- HfMgO3 [R-3, #148]: r²SCANh calculated smallest direct gap 6.590 eV